compound & space group & theory & result \\
\hline
tetragonal Rb₂HfI₅Br & I4mm & r²SCAN+rVV10 & formation energy -1.46 eV per atom \\
trigonal RbKTeO₃ & P321 & HSE06 & computed band gap 4.73 eV \\
trigonal RbNiIrCl₆ & P312 & r²SCAN+U+rVV10 & mean Bader charge (Rb) 0.89 e; mean Bader charge (Ni) 1.17 e; mean Bader charge (Ir) 1.07 e; mean Bader charge (Cl) -0.52 e \\
Mn2RhI6 & C2/m & r²SCAN+U+rVV10 & electron mass (along b) 3.6 m_e; electron mass (at 16° from the normal to the ab plane) 4.4 m_e; electron mass (at 16° from a) 17 m_e \\